Simulation summary

[RPBE//r²SCAN+rVV10] I adsorbed on clean InP(110), coverage 12.2 nm⁻², reaction I(g) → I(surface), surface unit cell of 1.47 nm² (remark: r2SCAN+rVV10 missed its lab check on metals; a lower structure may exist; a rebuilt layer, which a real surface needn't reach): mean energy of reaction for building up this coverage from zero = -1.43 eV
[HSE06//r²SCAN+rVV10] initially bare Si(111), with adatoms and rest atoms (2×2), after adsorbing 3.9 I per nm², reaction 1/2 I2(g) → I(surface), 1.53 nm² cell (remark: r2SCAN+rVV10 missed its lab check on metals; a rebuilt layer, which a real surface needn't reach): mean energy of reaction for building up this coverage from zero = -1.90 eV, mean ΔE_rxn from 2.6 nm⁻² up to this coverage = -1.83 eV
[rev-vdW-DF2//r²SCAN+rVV10] Ge(100)-(2×1), with one H on each dimer atom, after adsorbing 2.3 HCl per nm², reaction HCl(g) → HCl(surface, split or whole), 1.28 nm² cell (remark: r2SCAN+rVV10 missed its lab check on metals; a rebuilt layer, which a real surface needn't reach): mean energy of reaction for building up this coverage from zero = -0.53 eV, mean ΔE_rxn from 1.6 nm⁻² up to this coverage = -0.33 eV
[RPBE//r²SCAN+rVV10] diamond(100)-(2×1), with one H on each dimer atom, after replacing 7.9 H per nm² by F, reaction H(surface) + HF(g) → F(surface) + H2(g), surface unit cell of 1.01 nm² (remark: r2SCAN+rVV10 missed its lab check on metals): mean energy of reaction for building up this coverage from zero = 0.92 eV, mean ΔE_rxn from 4.0 nm⁻² up to this coverage = 0.99 eV
[rev-vdW-DF2//r²SCAN+rVV10] F adsorbed on clean Cu(100), coverage 3.9 nm⁻², reaction F(g) → F(surface), surface unit cell of 1.01 nm² (remark: r2SCAN+rVV10 missed its lab check): mean energy of reaction for building up this coverage from zero = -4.14 eV
[rev-vdW-DF2//r²SCAN+rVV10] initially bare α-quartz SiO2(0001), closed by siloxane bridges, after adsorbing 2.8 HBr per nm², reaction HBr(g) → HBr(surface, split or whole), 1.44 nm² cell (remark: not checked against measurements; a rebuilt layer, which a real surface needn't reach): mean energy of reaction for building up this coverage from zero = -0.69 eV, mean ΔE_rxn from 1.4 nm⁻² up to this coverage = -0.62 eV
[rev-vdW-DF2//r²SCAN+rVV10] Cl-for-H exchanged 4H-SiC(0001) (6.1 per nm²) starting from one H on every top Si, reaction H(surface) + 1/2 Cl2(g) → Cl(surface) + 1/2 H2(g), surface unit cell of 0.98 nm² (remark: r2SCAN+rVV10 missed its lab check on metals; on the hexagonally stacked one of this polytype's two terraces): mean energy of reaction for building up this coverage from zero = -1.69 eV
[RPBE//r²SCAN+rVV10] initially bare CoSi2(111), ending in a Si-Co-Si trilayer, after adsorbing 0.9 Cl per nm², reaction Cl(g) → Cl(surface), 1.10 nm² cell (remark: not checked against measurements): mean energy of reaction for building up this coverage from zero = -2.77 eV
[rev-vdW-DF2//r²SCAN+rVV10] tetragonal SrTiO3(001) with SrO termination, initially bare, after uptake of 9.9 HF/nm², reaction HF(g) → HF(surface, split or whole), surface unit cell of 1.21 nm² (remark: not checked against measurements; a rebuilt layer, which a real surface needn't reach): mean energy of reaction for building up this coverage from zero = -1.63 eV, mean ΔE_rxn from 7.4 nm⁻² up to this coverage = -1.31 eV
[r²SCAN+rVV10] F adsorbed on clean Rh(111), coverage 4.0 nm⁻², reaction F(g) → F(surface), surface unit cell of 0.75 nm² (remark: this method missed its lab check; r2SCAN+rVV10's magnetism here may be an artefact): mean energy of reaction for building up this coverage from zero = -3.74 eV
[rev-vdW-DF2//r²SCAN+rVV10] S adsorbed on clean TiN(100), coverage 11.2 nm⁻², reaction H2S(g) → S(surface) + H2(g), surface unit cell of 0.71 nm² (remark: not checked against measurements; a rebuilt layer, which a real surface needn't reach): mean energy of reaction for building up this coverage from zero = -0.30 eV
[rev-vdW-DF2//r²SCAN+rVV10] HF/fluorinated Y2O3(111) (bixbyite, 0.5 HF per nm² adsorbed on a surface with 3.1 bridging F per nm²), reaction HF(g) → HF(surface, split or whole), surface unit cell of 1.94 nm² (remark: not checked against measurements): mean energy of reaction for building up this coverage from zero = -2.14 eV
[r²SCAN+rVV10] N adsorbed on clean Nb(110), coverage 1.1 nm⁻², reaction N(g) → N(surface), surface unit cell of 0.92 nm² (remark: this method missed its lab check): mean energy of reaction for building up this coverage from zero = -7.99 eV
[HSE06//r²SCAN+rVV10] reconstructed fluorinated monoclinic HfO2(-111) surface bearing F, after adsorption of 6.1 HF/nm², reaction HF(g) → HF(surface, split or whole), surface unit cell of 1.31 nm² (remark: not checked against measurements; a rebuilt layer, which a real surface needn't reach): mean energy of reaction for building up this coverage from zero = -1.06 eV, mean ΔE_rxn from 4.6 nm⁻² up to this coverage = -0.88 eV
[r²SCAN+rVV10] GaN(10-10) whose top Ga and N atoms carry one OH and one H respectively, after F has displaced 6.1 OH per nm², reaction OH(surface) + 1/2 F2(g) → F(surface) + 1/2 O2(g) + 1/2 H2(g), surface unit cell of 0.99 nm² (remark: not checked against measurements): mean energy of reaction for building up this coverage from zero = -0.59 eV
[HSE06//r²SCAN+rVV10] Cl/β-Si3N4(0001) (reconstructed, no other adsorbates, Cl coverage 4.0 nm⁻²), reaction Cl(g) → Cl(surface), surface unit cell of 1.50 nm² (remark: not checked against measurements; a rebuilt layer, which a real surface needn't reach; its edge-sharing tetrahedra may be unusually reactive): mean energy of reaction for building up this coverage from zero = -3.55 eV
[r²SCAN+rVV10] HBr-covered rutile GeO2(110) (3.7 HBr/nm², initially bare), reaction HBr(g) → HBr(surface, split or whole), surface unit cell of 1.07 nm² (remark: not checked against measurements; sensitive to the slab's thickness): mean energy of reaction for building up this coverage from zero = -1.67 eV, mean ΔE_rxn from 2.8 nm⁻² up to this coverage = -1.05 eV
[RPBE//r²SCAN+rVV10] Cl adsorbed on clean Au(111), coverage 1.1 nm⁻², reaction 1/2 Cl2(g) → Cl(surface), surface unit cell of 0.87 nm² (remark: r2SCAN+rVV10 missed its lab check): mean energy of reaction for building up this coverage from zero = -0.55 eV
[rev-vdW-DF2//r²SCAN+rVV10] initially bare Ru(10-10), after adsorbing 1.1 S per nm², reaction H2S(g) → S(surface) + H2(g), 0.92 nm² cell (remark: r2SCAN+rVV10 missed its lab check; r2SCAN+rVV10's magnetism here may be an artefact): mean energy of reaction for building up this coverage from zero = -2.83 eV
[r²SCAN+rVV10] Cl adsorbed on clean GaAs(110), coverage 11.8 nm⁻², reaction 1/2 Cl2(g) → Cl(surface), surface unit cell of 1.35 nm² (remark: this method missed its lab check on metals; a rebuilt layer, which a real surface needn't reach): mean ΔE_rxn from 8.9 nm⁻² up to this coverage = -1.35 eV
[rev-vdW-DF2//r²SCAN+rVV10] initially bare Ag(111), after adsorbing 1.2 Br per nm², reaction HBr(g) → Br(surface) + 1/2 H2(g), 0.86 nm² cell (remark: r2SCAN+rVV10 missed its lab check): mean energy of reaction for building up this coverage from zero = -1.14 eV
[r²SCAN+rVV10] F adsorbed on clean W(100), coverage 10.0 nm⁻², reaction F(g) → F(surface), surface unit cell of 0.80 nm² (remark: this method missed its lab check; r2SCAN+rVV10's magnetism here may be an artefact): mean energy of reaction for building up this coverage from zero = -5.63 eV
[rev-vdW-DF2//r²SCAN+rVV10] 8.2 Cl atoms nm⁻² on initially bare Si0.5Ge0.5(100) with p(2×2) buckled dimers, reaction Cl(g) → Cl(surface), surface unit cell of 1.23 nm² (remark: r2SCAN+rVV10 missed its lab check on metals; a rebuilt layer, which a real surface needn't reach; one random arrangement of the alloy): mean energy of reaction for building up this coverage from zero = -3.54 eV
[r²SCAN+rVV10] rearranged form of bare monoclinic ZrO2(001), after replacing 5.6 O per nm² by S, reaction O(surface) + H2S(g) → S(surface) + H2O(g), surface unit cell of 1.07 nm² (remark: not checked against measurements; a rebuilt layer, which a real surface needn't reach): mean energy of reaction for building up this coverage from zero = -0.09 eV, mean ΔE_rxn from 2.8 nm⁻² up to this coverage = 0.11 eV
[r²SCAN+rVV10] initially bare ZrN(100), after adsorbing 28.6 H per nm², reaction H(g) → H(surface), 0.84 nm² cell (remark: not checked against measurements; a rebuilt layer, which a real surface needn't reach): mean energy of reaction for building up this coverage from zero = -2.43 eV
[r²SCAN+rVV10] Cl adsorbed on clean In0.5Ga0.5As(110), coverage 4.1 nm⁻², reaction 1/2 Cl2(g) → Cl(surface), surface unit cell of 1.46 nm² (remark: this method missed its lab check on metals; a rebuilt layer, which a real surface needn't reach; the alloy is an ordered stand-in): mean energy of reaction for building up this coverage from zero = -1.91 eV, mean ΔE_rxn from 2.7 nm⁻² up to this coverage = -1.67 eV
[r²SCAN+rVV10] fluorinated TiO2 anatase (001) carrying 4.7 atop F per square nanometre, after each of 2.3 O per square nanometre was replaced by 2 F, reaction O(surface) + F2(g) → 2 F(surface) + 1/2 O2(g), surface unit cell of 1.28 nm² (remark: not checked against measurements; a rebuilt layer, which a real surface needn't reach): mean energy of reaction for building up this coverage from zero = -4.68 eV
[RPBE//r²SCAN+rVV10] cubic-phase TaN (100) surface, bare before adsorption, with 7.8 × 10¹⁴ H atoms/cm² adsorbed, reaction 1/2 H2(g) → H(surface), surface unit cell of 0.77 nm² (remark: not checked against measurements; a rebuilt layer, which a real surface needn't reach; r2SCAN+rVV10's magnetism here may be an artefact; the starting surface has a lower form): mean ΔE_rxn from 5.2 nm⁻² up to this coverage = -0.47 eV
[r²SCAN+rVV10] Cl adsorbed on clean Ta(110), coverage 1.1 nm⁻², reaction Cl(g) → Cl(surface), surface unit cell of 0.92 nm² (remark: this method missed its lab check): mean energy of reaction for building up this coverage from zero = -5.04 eV
[rev-vdW-DF2//r²SCAN+rVV10] AlN(10-10), with one NH2 on each top Al and one H on each top N, after replacing 2.2 NH2 per nm² by Br, reaction NH2(surface) + 1/2 Br2(g) → Br(surface) + 1/2 N2(g) + H2(g), 0.93 nm² cell (remark: not checked against measurements): mean energy of reaction for building up this coverage from zero = -0.48 eV
[HSE06//r²SCAN+rVV10] initially bare α-MoO3(010), after replacing 5.4 O per nm² by S, reaction O(surface) + H2S(g) → S(surface) + H2O(g), 1.29 nm² cell (remark: not checked against measurements; the slab may be too thin): mean energy of reaction for building up this coverage from zero = -0.05 eV, mean ΔE_rxn from 3.1 nm⁻² up to this coverage = -0.04 eV